r2SCAN+rVV10 gives the magnesium palladium oxide MgPdO3 (R-3, No. 148) an energy of formation of -1.55 eV/atom. r2SCAN+rVV10 predicts that RbKTi4W10Bi2 (P4mm, No. 99) has an energy of formation of -0.10 eV/atom. r²SCAN gives the hafnium gallium lead carbide Hf6Ga2Pb3C3 (R-3m, No. 166) an energy of formation of -0.67 eV/atom. r²SCAN predicts that HfTi5N5 (C2/m) has an energy of formation of -1.81 eV/atom. r²SCAN predicts that the silver titanium selenide AgTi3Se6 (P31m, No. 157) (without spin polarization) has an energy of formation of -1.12 eV/atom. vdW-DF-cx gives SeO2 (P21/c) an energy of formation of -0.67 eV/atom. In experiments on SeO2 (P42/mbc), the formation enthalpy is -230 kJ/mol (298 K). HSE06 predicts that alpha-PbO2 (Pbcn) has an energy of formation of -0.74 eV/atom. As measured, PbO2 (Pbcn) has a formation enthalpy of -265.95 kJ/mol, or -0.9188 eV/atom (α (columbite type)). r²SCAN gives the titanium iridium germanide Ti4Ir7Ge6 (Im-3m, No. 229) an energy of formation of -0.64 eV/atom. r²SCAN predicts that CuSbSe (Pnma) has an energy of formation of -0.17 eV/atom. r2SCANh gives OsW4Te11O48 (P-1, No. 2) an energy of formation of -1.24 eV/atom. optB86b-vdW predicts that Sb18IF53 (P1, No. 1) has an energy of formation of -2.35 eV/atom. r²SCAN predicts that Ta3O7Br (Cmcm) has an energy of formation of -2.86 eV/atom.